crystal; system; functional; remark; result
non-crystalline In-Zn oxide of metal composition In:Zn = 2:1; "O atom (bonded to 2 In and 2 Zn; 3.71 Å from the defect) at an O vacancy holding one H (charge +1; as H on metal; the missing O was bonded to 3 In and 1 Zn; nearest metals In at 2.1 Å, In at 2.2 Å, In at 2.5 Å, Zn at 2.7 Å and In at 3.6 Å)"; r2SCAN; "not checked against measurements; a learned potential made the glass; includes a lasting rearrangement of the glass; without the cell's charged background, about 0.2 eV higher per unit of positive charge; with the core hole its sign may differ"; "initial-state ΔBE(O 1s) vs. the O mean in the defect-free film -0.42 eV; initial-state oxygen 1s core-electron binding energy minus that of the same atom without the defect -0.05 eV"
Ru-doped Σ13 (320)[001] symmetric tilt GB in fcc Cu; substitutional at Cu site, 1.45 solute atoms/nm²; PBEsol; the functionals differ on the solute's moment; Ru impurity moment 0.00 μ_B
the fourth transition state in the aqueous cleavage of the Si-O bond of Si(CH3)(OH)2-OSi(OH)3 (a cluster model of a low-k organosilicate) by HF2⁻ with NH4⁺; "3 further explicit waters, etchant at 1 mol/L, its parts already together, associative path; at this point: Si-O breaks"; ωB97M-V/SMD//B3LYP-D4; -; "bond order (Wiberg) of the Si–O linkage to the departing fragment 0.19; intrinsic atomic orbital (IAO) charge on the Si center 1.86 e; q_IAO(leaving O) -0.89 e"
hydrogen interstitial close to the amorphous HfO₂/amorphous SiO₂ interface; 0.1 Å inside a-HfO₂ from interface 1, coordinated by 1 O (q = +1) or 1 Si (q = -1); HSE06; "one site in one model; a metastable level; includes a wider rearrangement of the stack; the H stays a proton, with its electrons on the stack's own atoms; not converged with the cell's size; this method missed its lab check"; "E_t − E_v (0/-1), a-HfO₂ 2.15 eV; (0/-1) charge transition level below the CBM of amorphous HfO₂ 3.40 eV; E_t − E_v (0/-1), a-SiO₂ 2.98 eV; (0/-1) charge transition level below the CBM of amorphous SiO₂ 4.49 eV"
m-O₂Zr; palladium dopant on a zirconium site, charge +1, spin 1/2, about C1 symmetry, nucleus: O with 1 Pd at 1.97 Å and 3 Zr at 2.18 to 2.32 Å, 3.97 Å from the atom with the most spin; PBEsol on HSE06 geometries; a lower, rearranged state exists; "a_iso(¹⁷O) 2.11 MHz; A_dip(¹⁷O) (A∥ = A_iso + 2A_dip) 3.74 MHz; eQV_zz/h at the ¹⁷O nucleus -6.03 MHz; net spin within the atom's Voronoi cell 0.018 electrons"
reaction 2 W(s) + NH3(g) → W2N(s) + 3/2 H2(g); -; RPBE//rev-vdW-DF2; not checked against measurements; "electronic energy change of the reaction, ΔE 0.71 eV; reaction Gibbs energy at 200 °C with all gaseous species at partial pressures of 1 bar 0.27 eV; reaction Gibbs energy at 300 °C with all gaseous species at partial pressures of 1 bar 0.24 eV; reaction Gibbs energy at 400 °C with all gaseous species at partial pressures of 1 bar 0.21 eV"
amorphous-phase La₂Si₂O₇; reaction La-O + NH3 → La-NH2 + H-O of one molecule with one La-O bond, at a 2.43 Å La–O bond taken as representative, attacked La coordinated to 8 O, leaving O to 1 Si and 2 La at angles of 108° and 157° to the bond, FS; r²SCAN+rVV10; "a learned potential made the glass; other bonds change too"; "net Bader charge of the lanthanum atom under attack 2.21 e; partial charge (Bader) on the leaving O -1.52 e; Bader effective charge of the N atom originating from the molecule -1.44 e; net atomic charge of the transferred H from Bader analysis 0.68 e"
the reaction SiH2I2* → SiHI2* + H* on Co/Si-terminated CoSi(100) precovered with 1.9 (EtCp) per nm²; 1.56 nm² cell; r²SCAN+rVV10//rev-vdW-DF2; "the same calculation in rev-vdW-DF2 missed its lab check on clean surfaces' barriers; the slab's lower magnetic state isn't used; the clean surface's cell may differ in width; the clean surface's value is doubtful"; ΔΔE_TS (covered − clean, each vs. gas phase) -0.31 eV
non-crystalline In-Ga oxide of metal composition In:Ga = 1:2; "Ga atom (bonded to 4 O; 3.06 Å from the defect) at an O vacancy holding two H (charge 0; as two H on metals; the missing O was bonded to 1 In and 2 Ga; nearest metals Ga at 2.0 Å, Ga at 2.2 Å, In at 2.3 Å, Ga at 2.8 Å and Ga at 3.5 Å)"; r2SCAN; "not checked against measurements; a learned potential made the glass; with the core hole its sign may differ"; "initial-state ΔBE(Ga 1s) vs. the Ga mean in the defect-free film 0.11 eV; initial-state gallium 1s core-electron binding energy minus that of the same atom without the defect -0.07 eV"
oxidation of the In–P bond in the InP cluster model In(OH)₂(H₂O)-PH₂ by H₂O₂ in aqueous solution; 4 further explicit waters, etchant at 1 mol/L, a second alternative to the lowest path found, multistep oxidation; ωB97M-V/C-PCM//B3LYP-D4; "this method missed its lab check; probably too high, as this functional overestimates saddles with a long O-O bond; the metal has fewer neighbors than in many solids, so may react far more easily than its film; the metal may hold too few waters; ωB97M-V's barriers on metals are below measured ones"; Gibbs free energy of activation ΔG‡ at 25 °C for the greatest climb from the reactants or any previously reached minimum 135.5 kJ/mol
In2O3 (Ia-3) with Mo on 1.56% of the In sites (4.8×10²⁰ cm⁻³); periodic array of neutral dopants, site beside 6 O, at the undoped r2SCAN lattice, site symmetry -3, no spin-orbit coupling; r2SCAN; "not checked against measurements; another form is close in energy, and other methods may prefer it; dopant states pin the Fermi level, so the carrier count is an estimate"; Fermi energy E_F above the conduction-band minimum (CBM) 0.487 eV
wurtzite OZn; barium dopant on a zinc site, uncharged defects, mean over crystal directions; PBEsol (partly with r²SCAN force constants) + T-matrix and Boltzmann transport; "the same calculation in r2SCAN missed its lab check; may not be converged in the phonon mesh"; "lattice thermal conductivity at 300 K for a defect concentration of 1 × 10¹⁷ cm⁻³ 46.2 W/mK; k_L (300 K, defect conc. 1e18 cm⁻³) 45.0 W/mK; lattice thermal conductivity at 300 K for a defect concentration of 1 × 10¹⁹ cm⁻³ 39.0 W/mK; κ_ph (T = 300 K, N_def = 1 × 10²⁰ cm⁻³) 25.0 W/mK; lattice part of the thermal conductivity at 300 K with 1 × 10²¹ defects per cm³ 9.53 W/mK"